Calculations on tetragonal Ca1 Mg5 Y4(101) (P4/mmm, no. 123) (11.1 Å slab) with SOGGA yield a workfunction of 3.11 eV.

Calculations on the (10-10) surface of SrHgO2 (R-3m) (11.0 Å film) with DFT-PBEsol yield an E_surf of 1.00 J m⁻².